Simulation summary

Task: estimate the HSE06 ΔSCF on r2SCAN+rVV10 geometries result for a surface Si atom (bonded to 3 N, and to F of the adsorbate; 0.2 Å below the adsorbate-free surface's top heavy atom; one of 2 alike) beside reacted CHF3 (split into CHF (on N) and 2 × F (on Si)) on pristine (0001) facet of β-phase Si3N4 (coverage 0.67 per nm²) (remark: its lab check passed, but had no case like this; the surface is metastable, as it has a lower form; other products may be lower).
Answer: Si 2p3/2 binding energy (referenced to the vacuum level of the adsorbate-free surface, calibrated to one measured line) 106.82 eV and Si 2p3/2 BE shift from the substrate signal 0.01 eV

Q: What does r2SCAN give for a Zn atom (bonded to 4 O; 2.82 Å from the defect) at interstitial H (charge -1; as H on metal; nearest metals In at 1.8 Å, Zn at 1.9 Å, Ga at 2.7 Å, Zn at 2.8 Å and In at 3.6 Å) in amorphous indium gallium zinc oxide with an atomic ratio of In:Ga:Zn = 2:1:2 (remark: such values missed their lab check; a learned potential made the glass; usually not the lowest form at this charge; includes a lasting rearrangement of the glass; the sign means little, as η is near 1)?
A: The ⁶⁷Zn NQCC (C_Q) is 21.6 MHz and the asymmetry parameter of the nuclear quadrupole interaction is 0.91.

Task: estimate the HSE06 result for the V_Si–Al_Si complex in elemental silicon (in its lowest form at each charge) (remark: the spin is unsure; it may have changed its form).
Answer: strain-induced change in formation energy of the defect in charge state -1 with the Fermi level at the valence band maximum, most favourable orientation, (001) biaxial strain of +2% 8 meV

Task: estimate the DD-r2SCAN + one-dimensional multiphonon theory with HSE06 coupling result for the P_Ge–C_Ge complex in germanium (net spin 1 μB at charge 0 and 0 μB at charge -1) (remark: the pair isn't bound at some charges; from an extrapolated curve; such values missed their lab check badly, and real capture can be far faster).
Answer: electron trapping cross-section at 300 K, direct multiphonon mechanism, trap charge 0 before capture 9.1e-15 cm²

Q: What does r2SCAN give for an O atom (bonded to 1 Ga and 2 Zn; 2.66 Å from the defect) at an O vacancy holding one H (charge +1; as H on metal; the missing O was bonded to 2 Ga and 1 Zn; nearest metals Ga at 1.6 Å, Zn at 2.4 Å, Ga at 2.4 Å, Ga at 3.1 Å and Ga at 3.1 Å) in amorphous Ga-Zn mixed oxide with a molar Ga-to-Zn ratio of 2:1 (remark: such values missed their lab check; a learned potential made the glass)?
A: The ¹⁷O quadrupolar coupling constant C_Q is 4.29 MHz and the asymmetry parameter of the nuclear quadrupole interaction is 0.64.

Q: What does r2SCAN+rVV10 give for monoclinic (P21/c) ZrO2 with Tm on 18.8% of the cation sites and compensating vacancies on 4.69% of the O sites (stress-free, one quasi-random Zr26Tm6O61 cell) (remark: not checked against measurements; the polar phase is strongly distorted; the monoclinic phase is strongly distorted)?
A: The energy referenced to the polar Pca21 structure is -5.7 meV per formula unit.

Q: What does rev-vdW-DF2 give for a 2-atom Re cluster on monolayer h-BN (lowest form found, unreacted with the surface) (remark: the same calculation in r2SCAN+rVV10 missed its lab check)?
A: The cluster binding energy per atom vs. separated adatoms on the surface (positive = bound) is 2.26 eV, the energy to remove one atom from the cluster as an isolated adatom is 4.51 eV, the energy per atom relative to the bulk metal is 5.63 eV and the binding energy per atom relative to free atoms (positive = bound) is 2.45 eV.

Q: What does HSE06 give for a regular Si-Si bond with added H and OH near the interface of SiO2 on Si(001) (model 3) (1.6 Å into the Si from interface 1) (remark: one site in one model; a lower structure may be missing; its depth differs with its charge; not checked against measurements)?
A: The ΔE_rxn for passivation against H2 and O2 molecules at a mid-gap E_F of Si (negative exothermic) is -2.66 eV and the passivation reaction energy (negative if exothermic) from H2O (Fermi level at mid-gap of Si) is -0.05 eV.

Q: What does r2SCAN give for an Ag_Si center in cubic trimolybdenum silicide (space group No. 223) (remark: not checked against measurements)?
A: The defect formation energy of dissolved Ag, chemical potentials fixed by bulk Ag and bulk Si is 2.81 eV.

Q: What does r2SCAN + harmonic transition-state theory give for H migration by the interstitial mechanism in HfB2 (space group P6/mmm) (no tunneling, in the slowest direction, along [001]) (remark: not checked against measurements)?
A: The log10 of the diffusion coefficient in m²/s at 100 °C is -23.8, the log10 of the diffusion coefficient in m²/s at 400 °C is -15.7, the log10 of the diffusion coefficient in m²/s at 800 °C is -12.0, the Arrhenius activation energy E_a of diffusion at 400 °C is 1.34 eV and the log₁₀ of the diffusivity prefactor in m²/s at 400 °C is -5.7.

Q: What does optB88-vdW//rev-vdW-DF2 give for CHCHCHCHC adsorbed on Al/Ru-terminated RuAl(110) (remark: the same calculation in rev-vdW-DF2 missed its lab check)?
A: The reaction energy of formation from gaseous CH4 and gaseous H2 is 4.67 eV.

Task: estimate the r2SCAN+rVV10 result for the reaction As(CH3)3(g) → As(CH3)2* + CH3* (dissociative adsorption; As(CH3)2 goes to the P atom and CH3 to the In atom) at the two atoms of one dimer (bare In and bare P) on clean InP(001)-2×4 mixed-dimer model (2.77 nm² cell) (remark: its k-points omit Γ, so the gap may be too wide).
Answer: top of the slab's occupied states referenced to vacuum before the step -4.67 eV and slab ε_LUMO referenced to the vacuum level (before reaction) -3.30 eV

Q: What does PBEsol at r2SCAN's lattice give for C on N's site in wurtzite AlN (space group P63mc) (charge +4, Cs symmetry)?
A: The C-N bond distance at the defect site is 1.297 Å.

Q: What does r2SCAN give for an In atom (bonded to 6 O; 3.66 Å from the defect) at an O vacancy (charge 0; the missing O was bonded to 4 Zn; nearest metals Zn at 1.6 Å, Zn at 1.7 Å, Zn at 1.8 Å, Zn at 2.4 Å and Zn at 3.4 Å) in amorphous In-Zn mixed oxide with a molar In-to-Zn ratio of 1:2 (remark: such values missed their lab check, which had only other elements; a learned potential made the glass; the sign means little, as η is near 1)?
A: The ¹¹⁵In nuclear quadrupole coupling constant (C_Q) is -224 MHz and the asymmetry parameter of the nuclear quadrupole interaction is 0.96.

Q: What does ωB97M-V/SMD//B3LYP-D4 with 12 explicit outer waters give for [Ag(C10H12N2O8)(H2O)]³⁻ dissolved in water (trigonal prismatic, singlet, ligand bound by 2 amine N and 3 carboxyl O; ligand, in any protonation state: ethylenediaminetetraacetate)?
A: The total outer-water charge (IAO) is -0.90 e.

Q: What does rev-vdW-DF2 give for an ordered monolayer of the amine C18H39N (R-NH2 → RNH2*, R = octadecyl) on bare WC(0001), ending in W (5.47 molecules per nm², 2 per cell) (remark: not checked against measurements)?
A: The average reaction energy per adsorbate (uncoated surface and gas as reference, negative = favourable) is -2.50 eV, the ΔE_rxn per unit area (vs uncoated surface + gas, negative if exothermic) is -13.6 eV/nm² and the work function of the unfunctionalized surface is 5.15 eV.

Task: estimate the HSE06 result for an O vacancy in a Ti3AlC(001)/monoclinic HfO2(001)/Ti3AlC(001) stack (4.3 Å from the electrode's outer plane at interface 2, in the monoclinic HfO2, at a site bonded to 4 Hf, 7.5×10¹³ per cm²) (remark: one site in one model; includes a false magnetism of the electrode; unstable Bader basins).
Answer: defect-induced gain in Bader electrons of the electrode -0.03

Task: estimate the rev-vdW-DF2//r2SCAN+rVV10 result for the removal of one surface atom as SiS(g) on rearranged form of bare C54-TiSi2(001), after adsorbing 0.6 S per nm² (1.57 nm² cell) (remark: not checked against measurements; a rebuilt layer, which a real surface needn't reach; an upper bound).
Answer: E_rem, lowest value among the sites found, any ligands sourced from the surface 4.23 eV

Task: estimate the LC-ωPBE-D3(BJ)/SMD//B3LYP-D4 result for the aqueous cleavage of the Si-O bond of Si((CH2)3NH2)(OH)2-OSiH3 (a cluster model of a low-k film or a silane's monolayer) by acid hydrolysis with H3O⁺ (3 further explicit waters, etchant at 1 mol/L, associative path) (remark: this method missed its lab check; a structure keeps a stray imaginary mode).
Answer: Gibbs free energy of the first transition state (Si-O bond formation) relative to the separated reactants at 25 °C 23.7 kJ/mol

Q: What does HSE06-D3(BJ)//r2SCAN+rVV10 give for the reaction O-H* + AsCl3 → O-AsCl2* + HCl (first ligand exchange) on hydroxylated monoclinic HfO2(-111), with 2.3 terminal OH and 2.3 bridging OH per nm² (1.31 nm² cell) (remark: the reference surface relaxed to a lower form; the surface rearranged as it relaxed)?
A: The theoretical energy gap of the unreacted thin slab including surface states is 5.86 eV, the top of the slab's occupied states referenced to vacuum before the step is -7.52 eV, the slab ε_LUMO referenced to the vacuum level (before reaction) is -1.67 eV, the theoretical thin-slab band gap with surface states for the activated complex is 5.23 eV, the theoretical thin-slab band gap including surface states after the reaction and removal of any gaseous product is 5.14 eV and the top of the slab's occupied states referenced to vacuum after the step once any gaseous product has left is -7.92 eV.

Q: What does ωB97M-V/SMD//B3LYP-D4 give for transition state 2 of the aqueous-phase InF2(H2O)-NHIn(OH)2(H2O) + HF reaction (In–N scission, cluster model of InN) (3 further explicit waters, etchant at 1 mol/L, a path on which the metal first binds the new group; at this point: In-N breaks and 2 H transfers)?
A: The In-N WBO (bond to leaving group) is 0.11, the partial charge on the central In from IAO population analysis is 1.65 e and the q_IAO(leaving N) is -1.01 e.

Q: What does optB88-vdW//rev-vdW-DF2 give for the elementary step SiCl3N(C(CH3)(NCH3))(CH3)* → SiCl3* + Me-amd* on Ni/Si-terminated NiSi(010), axis setting b < a < c (Me-amd: N,N'-dimethylacetamidinate) (remark: the same calculation in rev-vdW-DF2 missed its lab check; the saddle is mainly another motion than the bond's breaking)?
A: The E_TS relative to the gas-phase reactant is -0.57 eV.

Task: estimate the r2SCAN result for an O atom (bonded to 1 In and 2 Ga; 3.67 Å from the defect) at an O vacancy holding one H (charge +1; as H on metal; the missing O was bonded to 1 In and 2 Ga; nearest metals Ga at 1.8 Å, In at 2.2 Å, Ga at 2.5 Å, Ga at 3.4 Å and Ga at 3.8 Å) in amorphous In-Ga-Zn oxide (In:Ga:Zn = 2:3:1) (remark: not checked against measurements; a learned potential made the glass; without the cell's charged background, about 0.2 eV higher per unit of positive charge; with the core hole its sign may differ).
Answer: initial-state contribution to the O 1s binding energy shift from the average over O atoms in the defect-free film -0.05 eV and O 1s binding energy shift in the initial-state approximation, relative to the same atom without the defect -0.20 eV

Q: What does r2SCAN give for a Ga atom (neighbours O at 1.84, 1.87, 1.87 and 1.89 Å; nearest metal Ga at 3.15 Å; 1.72 Å from the defect) at an O vacancy (charge +2; the missing O was bonded to 1 In and 2 Ga; nearest metals Ga at 1.7 Å, In at 2.4 Å, Ga at 2.9 Å, Ga at 3.0 Å and In at 3.4 Å) in amorphous In-Ga-Zn oxide (In:Ga:Zn = 3:2:1) (remark: such values missed their lab check; a learned potential made the glass; includes a lasting rearrangement of the glass; the sign means little, as η is near 1)?
A: The ⁷¹Ga C_Q is -9.4 MHz and the asymmetry parameter of the nuclear quadrupole interaction is 0.90.

Task: estimate the r2SCAN result for the Cl_O–Be_Ga complex in monoclinic gallium sesquioxide (charge +2, on the O site with 3 Ga at 1.84 to 1.94 Å and the Ga site with 4 O at 1.84 to 1.87 Å) (remark: the ground state's spin is unsure).
Answer: Q_O (Bader, single atom at r = 1.9 Å from the defect centre) -1.43 e, Q_O (Bader, single atom at r = 2.0 Å from the defect centre) -1.42 e, Q_O (Bader, single atom at r = 2.1 Å from the defect centre) -1.41 e, Q_O (Bader, single atom at r = 2.3 Å from the defect centre) -0.86 e, Q_Ga (Bader, single atom at r = 2.8 Å from the defect centre) 1.92 e and Q_Ga (Bader, single atom at r = 3.0 Å from the defect centre) 1.99 e

Task: estimate the optB88-vdW//rev-vdW-DF2 result for the decomposition of SiH2I2* to SiHI2* + H* over silicon-terminated tetragonal MoSi2(112) with preadsorbed iodine (5.6 atoms/nm²) (1.24 nm² cell) (remark: not checked against measurements; the surface itself rearranges; the layer rearranges into a higher form than its reference, and a lower one may exist; the search may have missed a lower arrangement of the layer).
Answer: energy change of the surface reaction, each species adsorbed on its own 0.32 eV

Task: estimate the HSE06 result for Ir on Al's site in α-Al2O3 (space group R-3c) (charge +2, spin 1, about C1 symmetry, nucleus: Al with 6 O at 1.81 to 2.04 Å, 2.89 Å from the atom with the most spin).
Answer: ²⁷Al quadrupolar coupling constant -3.57 MHz, nuclear quadrupole coupling asymmetry η 0.37, net unpaired spin inside the atomic Voronoi polyhedron 0.004 electrons, net s-electron spin within the atom's projector augmented-wave sphere 0.002 electrons and integrated p spin density inside the atomic PAW sphere 0.002 electrons

Task: estimate the HSE06 result for the Ge_Zr–C_O complex in monoclinic zirconium(IV) oxide (charge -1, spin 1/2, on the O site with 4 Zr at a mean 2.21 Å, about C1 symmetry, nucleus: O with 3 Zr at 2.05 to 2.17 Å, 3.09 Å from the atom with the most spin) (remark: this charge is never the stable one).
Answer: isotropic ¹⁷O HFCC -6.55 MHz, ¹⁷O anisotropic HFCC A_aniso (A∥ = A_iso + 2A_aniso) -3.30 MHz, ¹⁷O quadrupolar coupling constant C_Q -0.73 MHz, nuclear quadrupole coupling asymmetry η 0.30, net unpaired spin inside the atomic Voronoi polyhedron 0.024 electrons and net s-electron spin within the atom's projector augmented-wave sphere 0.001 electrons

Q: What does rev-vdW-DF2 give for isolated K adatom on an unsupported 1T-SnSe2 monolayer?
A: The lowest-energy charge state for a mid-gap Fermi level is 1 e.

Task: estimate the PBE0-D3(BJ)//ωB97X-D3(BJ) result for gas-phase [Co(tmeda)Cl2] + OH ⟶ [Co(CH3N(CH2)CH2CH2N(CH3)CH3)Cl2] + H2O (tmeda: tetramethylethylenediamine) (remark: the same calculation in ωB97M-V missed its lab check on transition metals' reaction enthalpies; spin-contaminated).
Answer: molar reaction enthalpy Δ_rH at T = 298 K -130.3 kJ/mol

Task: estimate the r2SCAN on r2SCAN+rVV10 geometries result for the reaction P-O + H2S → P-SH + H-O of one molecule with one P-O bond in P-doped silica glass (PSG, atomic P/Si = 1/8, Si32P4O74 supercell) (lowest found in a search over such bonds) (remark: the same calculation in r2SCAN+rVV10 missed its lab check on reaction energies; the glass is a bond-switching model).
Answer: reaction energy ΔE referenced to the isolated molecule and the bare glass, negative if favorable 0.14 eV

Task: estimate the PBEsol ΔSCF on r2SCAN+rVV10 geometries result for an N atom (in C4H12NSi; bonded to H, C and Si, and to Ti of the surface) of the adsorbed product of the step SiH2(NHtBu)2 → SiH2(NHtBu)* + NHtBu* on TiN(100) (clean surface) (coverage 0.86 per nm²) (remark: its lab check passed, but had no case like this; the program warned about the relaxation's electronic state; the product may have lower forms; the hole is probably overscreened in this small cell).
Answer: N 1s BE (vs. E_F, one-point calibration to experiment) 399.73 eV and N 1s BE shift from the substrate signal 2.30 eV